DFT results

SiO2/Si(111) (model 2), Si atom (bonded to 3 Si at 2.37 to 2.38 Å; 0.0 Å from the defect's centre; 1.2 Å into the Si from the interface) at a Si dangling bond (backed by three Si, a centre of the Pb family) (charge -1; 1.2 Å into the Si from the interface) in a stack by HSE06 (remark: one small model of the interface) => intrinsic-atomic-orbital (IAO) charge of Si (ground state) -0.26 e